Calculations on rhombohedral Se$_{6}$Sn$_{2}$Ti (space group No. 148) with DFT-LDA yield an average DOS within approximately ±0.4 eV of the Fermi level of 0.496 states/eV per atom.

Calculations on substitutional Te on the Se site (next to 3 Zr) in hexagonal MoSe$_{4}$Zr (space group No. 187) (1 in 16) with GFN1-xTB (tight binding) (remark: doubtful: it relaxed to a cell whose proportions differ from the given one's by over 8%) yield an average DOS within approximately ±0.4 eV of the Fermi level of 0.446 states/eV per atom.